Simulation summary

We ran r2SCAN molecular dynamics on the recoil ejection of H2O from the surface of a-InGaZnO<sub>4</sub> dosed with 6.0 HCl per nm², starting from the bare surface (2.936 eV center-of-mass recoil of H<sub>2</sub>O along the outward normal, with its O atom 1.87 Å below the highest atom and 1 O-Ga bond to the substrate, cell area 1.16 nm², T = 0 K, one trajectory) (remark: may be off, as the trajectory didn't conserve energy well; a learned potential made the glass) and found that its net spin moment inside the atomic spheres of the H<sub>2</sub>O at 10.3 fs is 0.00 Bohr magnetons, its net spin moment inside the atomic spheres of the H<sub>2</sub>O at 20.8 fs is 0.00 Bohr magnetons, its net spin moment inside the atomic spheres of the H<sub>2</sub>O at 35.8 fs is 0.00 Bohr magnetons, its net spin moment inside the atomic spheres of the H<sub>2</sub>O at 55.3 fs is 0.00 Bohr magnetons, its net spin moment inside the atomic spheres of the H<sub>2</sub>O at 80.8 fs is 0.00 Bohr magnetons and its net spin moment inside the atomic spheres of the H<sub>2</sub>O at 110.8 fs is 0.00 Bohr magnetons.